formula, symmetry, system, functional, remark, result
BiRuO4, P21, -, r2SCAN+rVV10, -, atomic volume 12.4 A^3/atom
ZnFe3N4, P-43m, "double counting: following, bands: r2scan, kelvin: 600", "r2SCAN+DMFT at 600 K, paramagnetic", -, "Eg (DMFT, paramagnetic) 0.0 eV; effective mass enhancement from dynamical mean-field theory 1.47; coefficient of the T-linear electronic heat capacity per formula unit in DMFT 17.8 mJ/(mol K²); DMFT local moment m_loc on long timescales 0.39 μB; instantaneous on-site magnetic moment m_inst (DMFT) 1.87 μB"
GaO, P42/m, -, r2SCAN+rVV10, -, net magnetic moment μ 0.00 μ_B/atom
CuTiTaO5, P21, -, DFT-r2SCAN, -, calculated density 5.63 g cm⁻³; energy above the convex hull of competing phases 46 meV/atom; atomisation energy per atom 6.49 eV per atom
La2AlSe5, Pmc21, -, r2SCAN+rVV10, -, formation energy from the elements -1.76 eV per atom
CaZrSe3, P21/m, -, DFT-r2SCAN, -, calculated bandgap energy 1.10 eV
NdYSc2O6, P42/nmc, -, DFT-r2SCAN, -, calculated density 5.48 g cm⁻³; energy above the convex hull of competing phases 57 meV/atom
CdSnSb2, I-42d, (101) surface, r2SCAN+rVV10, -, surface energy γ 0.61 J/m2
MgMnScO4, C2/c, -, r2SCAN+U, -, formation energy from the elements -2.98 eV per atom
TiV2O6, Pmn21, -, r2SCAN+U, -, calculated density 4.51 g cm⁻³; energy above the convex hull of competing phases 10 meV/atom
RuV2O6, P21/c, -, r2SCAN+U, the magnetic order is undecided, net magnetic moment μ 0.22 μ_B/atom
ScTi2Mn, P4/nmm, -, DFT-r2SCAN, -, atomic volume 18.6 A^3/atom